When ThCr2Si2-type SrPd2Sb2 (r2SCAN structure) is calculated with r²SCAN + spin-orbit coupling + Boltzmann transport with a constant mean free path (remark: the same calculation in r2SCAN missed its lab check), the initial slope dρ_H/dB of the ordinary Hall resistivity for B ∥ a at 295 K (negative if electron-like) is 1.22 ×10⁻¹⁰ m³/C, the low-field ordinary Hall coefficient RH at 295 K for B ∥ c is -0.986 ×10⁻¹⁰ m³/C and the ordinary Hall effect (OHE) coefficient averaged over orientations at 295 K (weak field, negative for electrons) is 0.487 ×10⁻¹⁰ m³/C. When SrZn2Ge2 (I4/mmm, #139) (r2SCAN structure) is calculated with HSE06 + Boltzmann transport with a constant relaxation time (remark: the same calculation in r2SCAN missed its lab check on Hall coefficients for a constant mean free path), the initial slope dρ_H/dB of the ordinary Hall resistivity for B ∥ a at 295 K (negative if electron-like) is 9.27 ×10⁻¹⁰ m³/C, the low-field ordinary Hall coefficient RH at 295 K for B ∥ c is 2.77 ×10⁻¹⁰ m³/C and the ordinary Hall effect (OHE) coefficient averaged over orientations at 295 K (weak field, negative for electrons) is 7.10 ×10⁻¹⁰ m³/C. When La7Rh3 (P6_3mc, #186) (r2SCAN structure) is calculated with r²SCAN + Boltzmann transport with a constant mean free path (remark: this method missed its lab check; the bands' parts of the mean Hall coefficient nearly cancel, so unequal scattering could change even its sign), the initial slope dρ_H/dB of the ordinary Hall resistivity for B ∥ a at 295 K (negative if electron-like) is 2.46 ×10⁻¹⁰ m³/C, the low-field ordinary Hall coefficient RH at 295 K for B ∥ c is 0.412 ×10⁻¹⁰ m³/C and the ordinary Hall effect (OHE) coefficient averaged over orientations at 295 K (weak field, negative for electrons) is 1.78 ×10⁻¹⁰ m³/C. We ran HSE06 + Boltzmann transport with a constant mean free path on Ni13In9 (C2/m, #12) (r2SCAN structure, axes b < c < a) (remark: the same calculation in r2SCAN missed its lab check) and found that its ordinary Hall effect (OHE) coefficient averaged over orientations at 295 K (weak field, negative for electrons) is -1.61 ×10⁻¹⁰ m³/C. We ran PBEsol + Boltzmann transport with a constant mean free path on CsCl-type IrGa (Pm-3m, #221) (r2SCAN structure) (remark: the same calculation in r2SCAN missed its lab check; the mean Hall coefficient's sign depends on the scattering that is assumed) and found that its ordinary RH at 295 K (low-field limit, negative if electron-like) is -2.02 ×10⁻¹⁰ m³/C. When tantalum metal (Im-3m, #229) (r2SCAN structure) is calculated with LAK + Boltzmann transport with a constant relaxation time (remark: the same calculation in r2SCAN missed its lab check on Hall coefficients for a constant mean free path), the ordinary RH at 295 K (low-field limit, negative if electron-like) is 0.745 ×10⁻¹⁰ m³/C. When delafossite palladium cobalt oxide (R-3m, #166) (r2SCAN structure) is calculated with LAK + Boltzmann transport with a constant relaxation time (remark: the same calculation in r2SCAN missed its lab check on Hall coefficients for a constant mean free path; the mean Hall coefficient's sign depends on the scattering that is assumed; so anisotropic that a polycrystal's value can lie far from the mean; numerically unsure, as it hardly conducts in one direction), the initial slope dρ_H/dB of the ordinary Hall resistivity for B ∥ a at 295 K (negative if electron-like) is 2.29 ×10⁻¹⁰ m³/C, the low-field ordinary Hall coefficient RH at 295 K for B ∥ c is -2.64 ×10⁻¹⁰ m³/C and the ordinary Hall effect (OHE) coefficient averaged over orientations at 295 K (weak field, negative for electrons) is 0.646 ×10⁻¹⁰ m³/C. We ran HSE06 + Boltzmann transport with a constant mean free path on Pd3Bi2Se2 (C2/m, #12) (r2SCAN structure, axes c < b < a) (remark: the same calculation in r2SCAN missed its lab check; the mean Hall coefficient's sign depends on the scattering that is assumed) and found that its ordinary Hall effect (OHE) coefficient averaged over orientations at 295 K (weak field, negative for electrons) is 0.148 ×10⁻¹⁰ m³/C. We ran r²SCAN + spin-orbit coupling + Boltzmann transport with a constant relaxation time on Lu4B3C4 (P-1) (r2SCAN structure, axes a < b < c) (remark: the same calculation in r2SCAN missed its lab check on Hall coefficients for a constant mean free path; the mean Hall coefficient's sign depends on the scattering that is assumed; so anisotropic that a polycrystal's value can lie far from the mean) and found that its ordinary Hall effect (OHE) coefficient averaged over orientations at 295 K (weak field, negative for electrons) is -0.594 ×10⁻¹⁰ m³/C. We ran LAK + Boltzmann transport with a constant relaxation time on La3Ni4Ga2 (C2/m, #12) (r2SCAN structure, axes b < c < a) (remark: the same calculation in r2SCAN missed its lab check on Hall coefficients for a constant mean free path) and found that its ordinary Hall effect (OHE) coefficient averaged over orientations at 295 K (weak field, negative for electrons) is 1.77 ×10⁻¹⁰ m³/C. When MoAl12 (Im-3) (r2SCAN structure) is calculated with HSE06 + Boltzmann transport with a constant mean free path (remark: the same calculation in r2SCAN missed its lab check), the ordinary RH at 295 K (low-field limit, negative if electron-like) is -5.84 ×10⁻¹⁰ m³/C. We ran LAK + Boltzmann transport with a constant relaxation time on Y2BiO2 (I4/mmm, #139) (r2SCAN structure) (remark: the same calculation in r2SCAN missed its lab check on Hall coefficients for a constant mean free path; may not be converged; so anisotropic that a polycrystal's value can lie far from the mean; numerically unsure, as it hardly conducts in one direction) and found that its initial slope dρ_H/dB of the ordinary Hall resistivity for B ∥ a at 295 K (negative if electron-like) is -0.567 ×10⁻¹⁰ m³/C, its low-field ordinary Hall coefficient RH at 295 K for B ∥ c is 0.472 ×10⁻¹⁰ m³/C and its ordinary Hall effect (OHE) coefficient averaged over orientations at 295 K (weak field, negative for electrons) is -0.221 ×10⁻¹⁰ m³/C. When HfGa (Pbcm, #57) (r2SCAN structure, axes c < b < a) is calculated with LAK + Boltzmann transport with a constant mean free path (remark: the same calculation in r2SCAN missed its lab check; so anisotropic that a polycrystal's value can lie far from the mean), the initial slope dρ_H/dB of the ordinary Hall resistivity for B ∥ a at 295 K (negative if electron-like) is -3.76 ×10⁻¹⁰ m³/C, the low-field Hall coefficient R0 for H ∥ b at T = 295 K is -1.08 ×10⁻¹⁰ m³/C, the low-field ordinary Hall coefficient RH at 295 K for B ∥ c is -9.60 ×10⁻¹⁰ m³/C and the ordinary Hall effect (OHE) coefficient averaged over orientations at 295 K (weak field, negative for electrons) is -4.81 ×10⁻¹⁰ m³/C. We ran PBEsol + Boltzmann transport with a constant relaxation time on NbNiB2 (Pnma, #62) (r2SCAN structure, axes b < a < c) (remark: the same calculation in r2SCAN missed its lab check on Hall coefficients for a constant mean free path; so anisotropic that a polycrystal's value can lie far from the mean) and found that its initial slope dρ_H/dB of the ordinary Hall resistivity for B ∥ a at 295 K (negative if electron-like) is -12.4 ×10⁻¹⁰ m³/C, its low-field Hall coefficient R0 for H ∥ b at T = 295 K is 3.28 ×10⁻¹⁰ m³/C, its low-field ordinary Hall coefficient RH at 295 K for B ∥ c is 0.678 ×10⁻¹⁰ m³/C and its ordinary Hall effect (OHE) coefficient averaged over orientations at 295 K (weak field, negative for electrons) is -2.81 ×10⁻¹⁰ m³/C. When Ca2Zn3Sn6 (Cmcm) (r2SCAN structure, axes c < a < b) is calculated with HSE06 + Boltzmann transport with a constant mean free path (remark: the same calculation in r2SCAN missed its lab check; the mean Hall coefficient's sign depends on the scattering that is assumed), the initial slope dρ_H/dB of the ordinary Hall resistivity for B ∥ a at 295 K (negative if electron-like) is 2.02 ×10⁻¹⁰ m³/C, the low-field Hall coefficient R0 for H ∥ b at T = 295 K is -12.0 ×10⁻¹⁰ m³/C, the low-field ordinary Hall coefficient RH at 295 K for B ∥ c is -1.78 ×10⁻¹⁰ m³/C and the ordinary Hall effect (OHE) coefficient averaged over orientations at 295 K (weak field, negative for electrons) is -3.93 ×10⁻¹⁰ m³/C. When Mn5Si3-type Zr5Si3 (P6_3/mcm, #193) (r2SCAN structure) is calculated with r²SCAN + spin-orbit coupling + Boltzmann transport with a constant relaxation time (remark: the same calculation in r2SCAN missed its lab check on Hall coefficients for a constant mean free path; a component's sign depends on the scattering that is assumed), the initial slope dρ_H/dB of the ordinary Hall resistivity for B ∥ a at 295 K (negative if electron-like) is 0.288 ×10⁻¹⁰ m³/C, the low-field ordinary Hall coefficient RH at 295 K for B ∥ c is 11.0 ×10⁻¹⁰ m³/C and the ordinary Hall effect (OHE) coefficient averaged over orientations at 295 K (weak field, negative for electrons) is 3.85 ×10⁻¹⁰ m³/C. We ran r²SCAN + spin-orbit coupling + Boltzmann transport with a constant mean free path on C15 NaPt2 (Fd-3m) (r2SCAN structure) (remark: the same calculation in r2SCAN missed its lab check) and found that its ordinary RH at 295 K (low-field limit, negative if electron-like) is 1.81 ×10⁻¹⁰ m³/C. We ran LAK + Boltzmann transport with a constant relaxation time on L10 PdCd (r2SCAN structure) (remark: the same calculation in r2SCAN missed its lab check on Hall coefficients for a constant mean free path; the mean Hall coefficient's sign depends on the scattering that is assumed) and found that its initial slope dρ_H/dB of the ordinary Hall resistivity for B ∥ a at 295 K (negative if electron-like) is -0.506 ×10⁻¹⁰ m³/C, its low-field ordinary Hall coefficient RH at 295 K for B ∥ c is 0.783 ×10⁻¹⁰ m³/C and its ordinary Hall effect (OHE) coefficient averaged over orientations at 295 K (weak field, negative for electrons) is -0.076 ×10⁻¹⁰ m³/C. When inverse perovskite Sc3InN (r2SCAN structure) is calculated with HSE06 + Boltzmann transport with a constant mean free path (remark: the same calculation in r2SCAN missed its lab check), the ordinary RH at 295 K (low-field limit, negative if electron-like) is -3.99 ×10⁻¹⁰ m³/C. When ScPtGa (Pnma) (r2SCAN structure, axes b < a < c) is calculated with PBEsol + Boltzmann transport with a constant mean free path (remark: the same calculation in r2SCAN missed its lab check; a component's sign depends on the scattering that is assumed; so anisotropic that a polycrystal's value can lie far from the mean), the initial slope dρ_H/dB of the ordinary Hall resistivity for B ∥ a at 295 K (negative if electron-like) is 3.20 ×10⁻¹⁰ m³/C, the low-field Hall coefficient R0 for H ∥ b at T = 295 K is -0.164 ×10⁻¹⁰ m³/C, the low-field ordinary Hall coefficient RH at 295 K for B ∥ c is -0.782 ×10⁻¹⁰ m³/C and the ordinary Hall effect (OHE) coefficient averaged over orientations at 295 K (weak field, negative for electrons) is 0.753 ×10⁻¹⁰ m³/C. When SnNbS2 (P6_3/mmc, #194) (r2SCAN structure) is calculated with r²SCAN + Boltzmann transport with a constant mean free path (remark: this method missed its lab check; the mean Hall coefficient's sign depends on the scattering that is assumed; the bands' parts of the mean Hall coefficient nearly cancel, so unequal scattering could change even its sign; so anisotropic that a polycrystal's value can lie far from the mean), the initial slope dρ_H/dB of the ordinary Hall resistivity for B ∥ a at 295 K (negative if electron-like) is 0.498 ×10⁻¹⁰ m³/C, the low-field ordinary Hall coefficient RH at 295 K for B ∥ c is -1.94 ×10⁻¹⁰ m³/C and the ordinary Hall effect (OHE) coefficient averaged over orientations at 295 K (weak field, negative for electrons) is -0.316 ×10⁻¹⁰ m³/C. When hexagonal barium zirconium selenide (r2SCAN structure) is calculated with r²SCAN + Boltzmann transport with a constant relaxation time (remark: this method missed its lab check on Hall coefficients for a constant mean free path; without dispersion, so weakly bound layers or chains may lie too far apart; its Fermi surface is small, so slight doping could change this greatly; it has a gap, or nearly one, in some functional, so may be no metal; the mean Hall coefficient's sign depends on the scattering that is assumed; may not be converged), the initial slope dρ_H/dB of the ordinary Hall resistivity for B ∥ a at 295 K (negative if electron-like) is -1630 ×10⁻¹⁰ m³/C, the low-field ordinary Hall coefficient RH at 295 K for B ∥ c is -1720 ×10⁻¹⁰ m³/C and the ordinary Hall effect (OHE) coefficient averaged over orientations at 295 K (weak field, negative for electrons) is -1660 ×10⁻¹⁰ m³/C. We ran r²SCAN + spin-orbit coupling + Boltzmann transport with a constant relaxation time on Mo3CoB3 (Cmcm) (r2SCAN structure, axes a < b < c) (remark: the same calculation in r2SCAN missed its lab check on Hall coefficients for a constant mean free path; a component's sign depends on the scattering that is assumed) and found that its initial slope dρ_H/dB of the ordinary Hall resistivity for B ∥ a at 295 K (negative if electron-like) is 5.00 ×10⁻¹⁰ m³/C, its low-field Hall coefficient R0 for H ∥ b at T = 295 K is -0.619 ×10⁻¹⁰ m³/C, its low-field ordinary Hall coefficient RH at 295 K for B ∥ c is -5.04 ×10⁻¹⁰ m³/C and its ordinary Hall effect (OHE) coefficient averaged over orientations at 295 K (weak field, negative for electrons) is -0.221 ×10⁻¹⁰ m³/C. When inverse perovskite Ba3PbO (r2SCAN structure) is calculated with LAK + Boltzmann transport with a constant mean free path (remark: the same calculation in r2SCAN missed its lab check; without dispersion, so weakly bound layers or chains may lie too far apart; its Fermi surface is small, so slight doping could change this greatly; it has a gap, or nearly one, in some functional, so may be no metal; the mean Hall coefficient's sign depends on the scattering that is assumed; may not be converged), the ordinary RH at 295 K (low-field limit, negative if electron-like) is -407 ×10⁻¹⁰ m³/C.